DFT results

At the PET-OMat-S (machine-learned potential) level, an isolated sheet of HfSnS₂Se₂ shows a mixing energy relative to isostructural HfSSe and SnSSe sheets of 27.16 meV per atom.